At the ωB97M-V/C-PCM//B3LYP-D4 level, Si(GeH3)3–GeH3 + H2O (aqueous Si–Ge cleavage, SiGe cluster model) (+3 explicit H2O, pure H2O, associative, not the lowest path found) (remark: this method missed its lab check; ωB97M-V's barriers for Ge and SiGe are far above those from measured etch rates) shows a ΔG‡ at 25 °C (maximum rise in G from the reactants or any prior minimum) of 151.6 kJ/mol.
At the r²SCAN-D4/SMD//B3LYP-D4 level, the aqueous cleavage of the Si-O bond of Si(OH)3-OB(OH)3⁻ (a cluster model of borosilicate glass) by F⁻ (extra explicit waters: 3, etchant: 1 M, mechanism: associative) (remark: this method missed its lab check; continuum solvation is poor at so high a charge) shows a ΔG‡ at 25 °C (maximum rise in G from the reactants or any prior minimum) of 69.1 kJ/mol and a log10 of the per-bond transition state theory rate in s⁻¹ at 25 °C in 1 M etchant of 0.7.
According to r²SCAN-D4/SMD//B3LYP-D4, the Ge-Ge bond-breaking step in germanium etching by aqueous F⁻ (cluster model Ge(GeH3)(OH)2-GeH3) (direct reaction in 1 M etchant without forming an adduct, 3 extra explicit solvent waters) (remark: this method missed its lab check; ωB97M-V's barriers for Ge and SiGe are far above those from measured etch rates) has a ΔG‡ at 25 °C (maximum rise in G from the reactants or any prior minimum) of 101.5 kJ/mol and a log10 of the per-bond transition state theory rate in s⁻¹ at 25 °C in 1 M etchant of -5.0.
At the LC-ωPBE-D3(BJ)/SMD//B3LYP-D4 level, the aqueous cleavage of the Si-N bond of SiH2(NH2)-NHSiH3 (a cluster model of hydrogen-rich nitride or polysilazane) by F⁻ (3 further explicit waters, etchant at 1 mol/L, an alternative to the lowest path found, associative path) (remark: this method missed its lab check; rough, as a constrained structure stands in for a saddle; ωB97M-V's Si-N barriers are far below those from measured etch rates) shows a ΔG‡ at 25 °C (maximum rise in G from the reactants or any prior minimum) of 77.4 kJ/mol.
According to r²SCAN-D4/SMD//B3LYP-D4, the aqueous cleavage of the Si-Si bond of SiH3-SiH3 (a cluster model of silicon) by F⁻ with NH4⁺ (3 further explicit waters, etchant at 1 mol/L, its parts already together, an alternative to the lowest path found, associative path) (remark: this method missed its lab check; rough, as a constrained structure stands in for a saddle) has a ΔG‡ at 25 °C (maximum rise in G from the reactants or any prior minimum) of 95.6 kJ/mol.
At the ωB97M-V/SMD//B3LYP-D4 level, the aqueous-phase scission of the Si-O linkage by HF with H3O⁺ in the Si(CH3)2(OH)-OSi(OH)3 cluster representing a low-κ organosilicate dielectric (associative mechanism, not the lowest pathway located, 3 additional explicit waters, preformed etchant complex at 1 mol/L) (remark: this method missed its lab check) shows a ΔG‡ at 25 °C (maximum rise in G from the reactants or any prior minimum) of 83.2 kJ/mol.
According to ωB97M-V/C-PCM//B3LYP-D4, the combined attack of HF(aq) and H3O⁺(aq) that cleaves the Si–N bond in silicon nitride modeled as the cluster SiF3-NH2 (associative mechanism, not the lowest pathway located, 3 additional explicit waters, preformed etchant complex at 1 mol/L) (remark: this method missed its lab check; ωB97M-V's Si-N barriers are far below those from measured etch rates) has a ΔG‡ at 25 °C (maximum rise in G from the reactants or any prior minimum) of 63.7 kJ/mol.
At the ωB97M-V/SMD//B3LYP-D4 level, the aqueous cleavage of the Sn-O bond of Sn(OH)3-OSn(OH)3 (a cluster model of SnO2) by F⁻ (no further explicit waters, etchant at 1 mol/L, a path on which the metal first binds the new group) (remark: this method missed its lab check; the metal has fewer neighbors than in many solids, so may react far more easily than its film; the metal may hold too few waters; with so few waters the separated reactants lie too high, so the etchant seems too reactive; ωB97M-V's barriers on metals are below measured ones; forms with a further bridge, which can be much lower, were left out) shows a ΔG‡ at 25 °C (maximum rise in G from the reactants or any prior minimum) of 111.1 kJ/mol and a log10 of the per-bond transition state theory rate in s⁻¹ at 25 °C in 1 M etchant of -6.7.
At the ωB97M-V/SMD//B3LYP-D4 level, the aqueous cleavage of the Si-N bond of Si(CH3)(NH2)2-NHSiH3 (a cluster model of SiCN) by water (helped by H3PO4) (3 further explicit waters, etchant at 1 mol/L, associative path) (remark: this method missed its lab check; probably overstates the barrier, as another protonated group would leave first; ωB97M-V's Si-N barriers are far below those from measured etch rates) shows a ΔG‡ at 25 °C (maximum rise in G from the reactants or any prior minimum) of 44.9 kJ/mol and a log10 of the per-bond transition state theory rate in s⁻¹ at 25 °C in 1 M etchant of 4.9.
According to LC-ωPBE-D3(BJ)/SMD//B3LYP-D4, aq. HO2⁻ oxidation of Ge(SiH3)(OH)2-SiH3 (Ge-Si bond, cluster model for SiGe) (1 further explicit water, etchant at 1 mol/L, multistep oxidation) (remark: this method missed its lab check; with so few waters the separated reactants lie too high, so the etchant seems too reactive; ωB97M-V's barriers for Ge and SiGe are far above those from measured etch rates) has a ΔG‡ at 25 °C (maximum rise in G from the reactants or any prior minimum) of 49.9 kJ/mol and a log10 of the per-bond transition state theory rate in s⁻¹ at 25 °C in 1 M etchant of 4.0.
According to LC-ωPBE-D3(BJ)/SMD//B3LYP-D4, Si–C bond cleavage by aqueous OH⁻ in the low-k organosilicate cluster model Si(CH3)2(OH)-CH3 (extra explicit waters: 3, etchant: 1 M, mechanism: associative, path: alternative to the lowest found) (remark: this method missed its lab check) has a ΔG‡ at 25 °C (maximum rise in G from the reactants or any prior minimum) of 164.0 kJ/mol.
At the PBE0-D3(BJ)/SMD//B3LYP-D4 level, Si-Cl hydrolysis of Si(SiH3)3-Cl by H2O (halogen-etched Si cluster model, aqueous) (3 additional explicit water molecules, pure water, associative mechanism) (remark: this method missed its lab check) shows a ΔG‡ at 25 °C (maximum rise in G from the reactants or any prior minimum) of 28.2 kJ/mol and a log₁₀(k_TST/s⁻¹) per bond (pure H₂O, 25 °C) of 7.9.
At the ωB97M-V/C-PCM//B3LYP-D4 level, hydrolytic cleavage of the silicon–nitrogen bond of the SiCN model compound Si(OH)3-N(CH3)2 by H3O⁺ in aqueous acid (extra explicit waters: 3, etchant: 1 M, mechanism: associative, path: alternative to the lowest found) (remark: this method missed its lab check; ωB97M-V's Si-N barriers are far below those from measured etch rates) shows a ΔG‡ at 25 °C (maximum rise in G from the reactants or any prior minimum) of 45.8 kJ/mol.
At the r²SCAN-D4/SMD//B3LYP-D4 level, the aqueous Si(OH)3-OSiH3 + HF reaction (Si–O cleavage, SiO2 cluster model) (extra explicit waters: 6, etchant: 1 M, mechanism: associative) (remark: this method missed its lab check) shows a ΔG‡ at 25 °C (maximum rise in G from the reactants or any prior minimum) of 47.7 kJ/mol and a log10 of the per-bond transition state theory rate in s⁻¹ at 25 °C in 1 M etchant of 4.4.
At the LC-ωPBE-D3(BJ)/SMD//B3LYP-D4 level, the hydrolytic cleavage of Si–H by liquid water in the Si(GeH3)F2–H cluster representing SiGe (+3 explicit H2O, pure H2O, associative, not the lowest path found) (remark: this method missed its lab check; rough, as a constrained structure stands in for a saddle) shows a ΔG‡ at 25 °C (maximum rise in G from the reactants or any prior minimum) of 70.4 kJ/mol.
At the ωB97M-V/C-PCM//B3LYP-D4 level, hydrolytic cleavage of the indium–arsenic bond of the InAs model compound In(OH)2(H2O)-AsH2 by H3O⁺ in aqueous acid (3 extra explicit H2O, [etchant] = 1 M, hydrolysis pathway) (remark: this method missed its lab check; the metal has fewer neighbors than in many solids, so may react far more easily than its film; the metal may hold too few waters; ωB97M-V's barriers on metals are below measured ones) shows a ΔG‡ at 25 °C (maximum rise in G from the reactants or any prior minimum) of 124.4 kJ/mol and a log10 of the per-bond transition state theory rate in s⁻¹ at 25 °C in 1 M etchant of -9.0.